Relaxed structures from a DFT study of the gas-phase protolysis Cu(iPr-amd) + H2O2 → Cu(OOH) + HiPr-amd; HiPr-amd: N,N'-diisopropylacetamidine, iPr-amd: N,N'-diisopropylacetamidinate

They can include metastable forms and fragments. Learned potentials proposed many of the starting structures.

The products' complex (8 C, 1 Cu, 19 H, 2 N and 2 O atoms, singlet), relaxed in ωB97X-D3(BJ):
32
pbc="F F F"
Cu -0.926 0.617 1.269
C 2.32 -0.716 -1.22
H 2.247 -1.351 -2.113
H 2.924 -1.248 -0.472
H 2.854 0.205 -1.497
C 0.945 -0.391 -0.671
N -0.07 -0.879 -1.42
C -1.511 -0.688 -1.227
H -1.737 -0.824 -0.156
C -1.962 0.707 -1.657
H -3.014 0.861 -1.375
H -1.37 1.486 -1.155
H -1.852 0.83 -2.747
C -2.245 -1.788 -1.988
H -1.941 -2.787 -1.638
H -2.049 -1.719 -3.072
H -3.328 -1.684 -1.835
N 0.756 0.281 0.42
C 1.908 0.733 1.221
H 2.824 0.723 0.61
C 2.101 -0.211 2.407
H 1.191 -0.225 3.029
H 2.294 -1.242 2.068
H 2.947 0.113 3.033
C 1.676 2.172 1.675
H 0.79 2.236 2.329
H 2.547 2.544 2.237
H 1.507 2.833 0.811
O -2.56 0.955 2.036
H 0.199 -1.329 -2.278
O -3.479 0.07 1.317
H -3.984 -0.287 2.059

The reactants' complex (8 C, 1 Cu, 19 H, 2 N and 2 O atoms, singlet), relaxed in ωB97X-D3(BJ):
32
pbc="F F F"
Cu 1.452 1.565 0.648
C -1.59 -1.169 0.345
H -2.02 -1.336 -0.652
H -1.334 -2.153 0.766
H -2.363 -0.723 0.977
C -0.342 -0.306 0.25
N 0.604 -0.58 -0.627
C 0.505 -1.74 -1.514
H -0.189 -2.493 -1.105
C -0.011 -1.316 -2.894
H -1.011 -0.86 -2.819
H -0.072 -2.176 -3.582
H 0.664 -0.566 -3.339
C 1.876 -2.414 -1.62
H 2.233 -2.718 -0.624
H 1.825 -3.309 -2.261
H 2.619 -1.726 -2.053
N -0.169 0.732 1.083
C -1.176 1.206 2.022
H -1.699 0.352 2.487
C -0.47 1.961 3.147
H -1.19 2.326 3.897
H 0.068 2.834 2.737
H 0.264 1.312 3.649
C -2.209 2.101 1.33
H -2.963 2.475 2.042
H -1.702 2.966 0.872
H -2.732 1.56 0.526
O 2.547 0.911 -1.657
H 1.777 0.331 -1.219
O 3.006 1.71 -0.546
H 3.804 1.24 -0.265
